According to r2SCAN+rVV10, a (110)-oriented surface of AuScLi (space group Cmcm) (alt. termination) has a surface energy γ of 1.28 J/m2.

According to r²SCAN, Ge4Te5 (space group P-3m1) has a density of 5.88 g cm⁻³, an energy above the convex hull of competing phases of 36 meV/atom, a cohesion energy of 3.01 eV per atom and a N(E_F) of 0.35 per eV per atom.

At the r2SCAN+rVV10 level, a (101̄1)-oriented surface of Sc₂OS (space group P6₃/mmc) shows a surface energy γ of 1.31 J/m2.

At the r²SCAN level, gallium vanadate (space group P2/c) shows a net spin moment of 0.00 Bohr magnetons per atom.